Calculated properties

[r2SCAN molecular dynamics] initially bare Si(100), with buckled dimers (p(2×2)), then modified (added Br: 6.8 per nm²), recoil ejection of SiBr from the surface, kick along the outward normal to the group SiBr as a whole, which has 3 Si-Si bonds to the surface and whose Si lies 2.10 Å below the highest atom, 1.18 nm² cell at 0 K (remark: not checked against measurements): kinetic energy left in the outward centre-of-mass motion of SiBr once free of the surface, estimated for a recoil of 16.57 eV = 6.32 eV, kinetic energy left in the outward centre-of-mass motion of SiBr once free of the surface, estimated for a recoil of 17.5 eV = 8.11 eV, kinetic energy left in the outward centre-of-mass motion of SiBr once free of the surface, estimated for a recoil of 21.79 eV = 13.54 eV